Computed values

Within r2SCAN, Y₈CN₃ [R3̄m] (remark: the crystal is unstable) is found to have an energy released on reaction with solid Cu of 0.69 eV per Cu atom.